Simulation summary

Calculations on the reaction NH3 → NH2* + H* (dissociative adsorption) on clean α-quartz SiO<sub>2</sub>(0001) terminated with Si–O–Si bridges (periodic cell with a 1.44 nm² cross section) with transition-state theory on HSE06-D3(BJ)//r²SCAN+rVV10 with a CCSD(T) cluster correction (remark: r2SCAN+rVV10 missed its lab check on barriers; another bond may react more easily; may be largely strain; the saddle may be that of another motion) yield a log10 of the barrier-crossing rate in s⁻¹ per vacant site from the gas phase at 100 °C and 1 Torr of -28.2, a log10 of the barrier-crossing rate in s⁻¹ per vacant site from the gas phase at 200 °C and 1 Torr of -21.8, a log10 of the barrier-crossing rate in s⁻¹ per vacant site from the gas phase at 300 °C and 1 Torr of -17.6 and a log10 of the barrier-crossing rate in s⁻¹ per vacant site from the gas phase at 400 °C and 1 Torr of -14.6.

Calculations on the reaction GeCl2(g) + Cl* → GeCl3* (insertion in a surface bond) at a surface Ge atom on Ge(111) surface with Cl termination (1.25 nm² slab cell) with transition-state theory on HSE06-D3(BJ)//r²SCAN+rVV10 with a CCSD(T) cluster correction (remark: not checked against measurements) yield a log10 r (r in s⁻¹ per free site), from the gas phase at 1 Torr and 300 °C of -7.3, a log10 r (r in s⁻¹ per free site), from the gas phase at 1 Torr and 400 °C of -6.1, a log10 r (r in s⁻¹ per free site), from the gas phase at 1 Torr and 500 °C of -5.2, a log10 k<sub>ads</sub>→TS (k in s⁻¹) at 300 °C of 0.8, a log10 k<sub>ads</sub>→TS (k in s⁻¹) at 400 °C of 2.4 and a log10 k<sub>ads</sub>→TS (k in s⁻¹) at 500 °C of 3.5.

Calculations on the reaction SnCl2(g) + H* → SnHCl2* (insertion in a surface bond) at a surface Si atom on H-covered Si(111) (1.15 nm² cell) with transition-state theory on HSE06-D3(BJ)//r²SCAN+rVV10 (remark: not checked against measurements) yield a log10 of the barrier-crossing rate in s⁻¹ per vacant site from the gas phase at 400 °C and 1 Torr of -5.2, a log10 of the barrier-crossing rate in s⁻¹ per vacant site from the gas phase at 600 °C and 1 Torr of -3.6, a log10 of the barrier-crossing rate in s⁻¹ per vacant site from the gas phase at 800 °C and 1 Torr of -2.6, a log10 of the barrier-crossing rate in s⁻¹ per vacant site from the gas phase at 1000 °C and 1 Torr of -1.9, a log10 surface reaction rate constant (s⁻¹, from the adsorbed state, 400 °C) of 1.4 and a log10 surface reaction rate constant (s⁻¹, from the adsorbed state, 600 °C) of 3.9.

Calculations on the etch step (*N)2(*NH)SiF + HF(g) → (*N)(*NH)SiF2 + *NH (HF breaking the Si-N back bond (to *N), with a neighbouring group of the surface as the proton's relay) on β-phase Si<sub>3</sub>N<sub>4</sub> (0001) surface functionalized with OH at 6.0 groups/nm² and NH at 6.0 groups/nm² (periodic slab with a lateral area of 1.50 nm²) with transition-state theory on RPBE//r²SCAN+rVV10 (remark: r2SCAN+rVV10 missed its lab check on barriers; a higher saddle may lie on the way; a lower path may exist; the surface is metastable, as it has a lower form) yield a log₁₀ of the barrier-crossing rate (s⁻¹ per free site) from the gas phase at 25 °C and 1 Torr of -36.4, a log₁₀ of the barrier-crossing rate (s⁻¹ per free site) from the gas phase at 250 °C and 1 Torr of -19.6, a log₁₀ of the barrier-crossing rate (s⁻¹ per free site) from the gas phase at 600 °C and 1 Torr of -10.6, a log10 of the elementary-step rate constant in s⁻¹ from the adsorbed state at T = 25 °C of -30.9 and a log10 of the elementary-step rate constant in s⁻¹ from the adsorbed state at T = 250 °C of -12.2.

Calculations on the reaction O-SiH2(NHtBu)* + H2O → O-SiH2(OH)* + tBuNH2 (co-reactant's ligand exchange; following O-H* + SiH2(NHtBu)2 → O-SiH2(NHtBu)* + tBuNH2; the grafted Si is bonded to two O of the surface) on hydroxylated m-HfO<sub>2</sub>(-111) (2.3 terminal OH nm⁻², 2.3 bridging OH nm⁻²) (1.31 nm² slab cell) with transition-state theory on ωB97M-V//r²SCAN+rVV10 (remark: r2SCAN+rVV10 missed its lab check on barriers; a higher saddle may lie on the way; the barrier may be largely the molecule's release from another site) yield a log10 r (r in s⁻¹ per free site), from the gas phase at 1 Torr and 400 °C of -4.0, a log10 k<sub>ads</sub>→TS (k in s⁻¹) at 100 °C of -15.0, a log10 k<sub>ads</sub>→TS (k in s⁻¹) at 200 °C of -9.1, a log10 k<sub>ads</sub>→TS (k in s⁻¹) at 300 °C of -5.2 and a log10 k<sub>ads</sub>→TS (k in s⁻¹) at 400 °C of -2.5.